Simulation summary

monoclinic HfO2 [P21/c], La on Hf's site next to W on Hf's site, charge -1, spin 1, about C1 symmetry, nucleus: Hf with 7 O at 1.98 to 2.35 Å, 3.46 Å from the atom with the most spin
functional: r²SCAN on HSE06 geometries
integrated spin magnetization in the atom's Voronoi volume: 0.015 electrons

rutile SnO2 [P42/mnm], Ru on Sn's site, charge 0, spin 1, about D2h symmetry, nucleus: Sn with 6 O at 2.06 to 2.07 Å, 3.7 Å from the atom with the most spin, mean of 4 alike
functional: DD-PBE0 on HSE06 geometries
integrated spin magnetization in the atom's Voronoi volume: 0.000 electrons

4H-SiC [P6₃mc], pair made of Si-site Ga and Si-site Be, 4H polytype, charge 0, spin 1/2, on the hexagonal site of Si and the hexagonal site of Si, about C1 symmetry, nucleus: C with 1 Be at 1.83 Å, 2 Si at 1.84 to 1.86 Å and 1 Ga at 2.09 Å, 3.1 Å from the atom with the most spin
functional: r²SCAN on HSE06 geometries
remark: not fully relaxed; probably depends on the cell's size
integrated spin magnetization in the atom's Voronoi volume: 0.064 electrons

w-AlN, pair made of interstitial H and Al-site Zr, charge -1, spin 1/2, about Cs symmetry, nucleus: Al with 4 N at 1.81 to 1.90 Å, 3.23 Å from the atom with the most spin, mean of 2 alike
functional: r²SCAN on HSE06 geometries
integrated spin magnetization in the atom's Voronoi volume: 0.013 electrons

hexagonal La₂O₃ [P3̄m1], pair made of O-site N and La-site Ge, charge +1, spin 1/2, on the O site with 4 La at a mean 2.39 Å, about C1 symmetry, nucleus: La with 6 O at 2.33 to 2.64 Å and 1 N at 3.26 Å, 3.26 Å from the atom with the most spin
functional: DD-PBE0 on HSE06 geometries
remark: this charge is never the stable one
integrated spin magnetization in the atom's Voronoi volume: 0.000 electrons

rutile TiO₂, Ti-site Os, charge +2, spin 1, about C2h symmetry, nucleus: Ti with 6 O at 1.90 to 2.10 Å, 3.65 Å from the atom with the most spin, mean of 2 alike
functional: PBEsol on HSE06 geometries
integrated spin magnetization in the atom's Voronoi volume: 0.017 electrons

alpha-Al₂O₃, pair made of Al-site Y and Al-site Ga, charge +1, spin 1/2, about C1 symmetry, nucleus: Y with 8 O at 2.07 to 3.07 Å, part of the defect, 4.24 Å from the atom with the most spin
functional: PBEsol on HSE06 geometries
integrated spin magnetization in the atom's Voronoi volume: 0.007 electrons

diamond cubic Si [Fd-3m], Bi on Si's site next to Zn on Si's site, charge 0, spin 1/2, about Cs symmetry, nucleus: Si with 1 Zn at 2.33 Å and 3 Si at 2.33 to 2.35 Å, 4.03 Å from the atom with the most spin, mean of 2 alike
functional: PBEsol on HSE06 geometries
remark: probably depends on the cell's size
integrated spin magnetization in the atom's Voronoi volume: 0.032 electrons

HfZrO4 [Pc], W on Hf's site, polar orthorhombic phase, Hf and Zr in alternate (001) planes, charge 0, spin 1, about C1 symmetry, nucleus: Zr with 7 O at 2.04 to 2.26 Å, 3.44 Å from the atom with the most spin
functional: DD-PBE0 on HSE06 geometries
integrated spin magnetization in the atom's Voronoi volume: 0.005 electrons

cubic diamond (C), Si–vacancy pair, charge +1, spin 1/2, about C2h symmetry, nucleus: C with 3 C at 1.51 to 1.53 Å and 1 Si at 2.00 Å, 2.7 Å from the atom with the most spin, mean of 4 alike
functional: r²SCAN on HSE06 geometries
integrated spin magnetization in the atom's Voronoi volume: 0.061 electrons

HfSiO4 [I41/amd], Ti on Hf's site next to a vacancy of O, charge +1, spin 1/2, about Cs symmetry, nucleus: Ti with 7 O at 2.02 to 2.50 Å, part of the defect and with the most spin
functional: r²SCAN on HSE06 geometries
integrated spin magnetization in the atom's Voronoi volume: 0.900 electrons

β-Si3N4 [P63/m], P on Si's site next to Ti on Si's site, charge 0, spin 1/2, about C1 symmetry, nucleus: Ti with 4 N at 1.91 to 1.98 Å, part of the defect and with the most spin
functional: DD-PBE0 on HSE06 geometries
integrated spin magnetization in the atom's Voronoi volume: 0.827 electrons

Si2N2O [Cmc21], C on N's site next to P on Si's site, charge +1, spin 1/2, about C1 symmetry, nucleus: P with 1 O at 1.56 Å, 2 N at 1.63 to 1.65 Å and 1 C at 1.73 Å, part of the defect, 1.73 Å from the atom with the most spin
functional: hybrid DFT (HSE06)
integrated spin magnetization in the atom's Voronoi volume: 0.018 electrons
local s-channel spin population (PAW-sphere projection): -0.004 electrons
p-projected spin magnetization within the atom's PAW sphere: -0.008 electrons
Nd↑ − Nd↓ in the atom's PAW sphere: 0.014 electrons

monoclinic ZrO₂ [P2₁/c], pair made of Zr-site Ta and Zr-site Sc, charge -1, spin 1/2, about C1 symmetry, nucleus: Sc with 7 O at 2.07 to 2.36 Å, part of the defect, 3.27 Å from the atom with the most spin
functional: DD-PBE0 on HSE06 geometries
integrated spin magnetization in the atom's Voronoi volume: 0.001 electrons

zinc-blende GaAs [F-43m], N on As's site next to Sn on Ga's site, charge 0, spin 1/2, about C3v symmetry, nucleus: Ga with 4 As at 2.45 to 2.47 Å, 5.95 Å from the atom with the most spin, mean of 3 alike
functional: DD-PBE0 on HSE06 geometries
remark: a mean over unlike nuclei or directions
integrated spin magnetization in the atom's Voronoi volume: 0.006 electrons

hexagonal GaN, pair made of interstitial N and Ga-site Mn, charge +1, spin 2, about Cs symmetry, nucleus: Ga with 4 N at 1.94 to 1.97 Å, 3.16 Å from the atom with the most spin, mean of 2 alike
functional: DD-PBE0 on HSE06 geometries
remark: a state with opposed spins is lower; not HSE06's ground state
integrated spin magnetization in the atom's Voronoi volume: 0.006 electrons